Br<sub>4</sub>Cl<sub>2</sub>KRe in C2/c was studied in r²SCAN, where its net spin moment equals 0.25 Bohr magnetons per atom. Mn<sub>2</sub>NiO<sub>6</sub>W in R3 was studied in GGA-PBE, where its highest magnetic moment on any atom equals 3.84 μ_B and its magnetization equals 0.00 T. AlNaS<sub>4</sub>Si in I222 was studied in HSEsol, where its theoretical bandgap equals 4.32 eV. AuClCsLiS in Pnma was studied in r²SCAN, where its volume per atom equals 32.2 Å³ per atom.